Calculated properties

Crystal  Case  Functional  Remark  E_CBM - E(1−/1+) [eV]
nitrogen incorporated in place of oxygen in the amorphous InGaZnO₄ network  original O-site coordination: Ga, Zn and In at 1.89, 2.02 and 2.18 Å, respectively  HSE06 hybrid DFT  a learned potential made the glass; not checked against measurements, and a related check on crystals missed; the RPA puts such levels lower in energy; one site in one model  1.11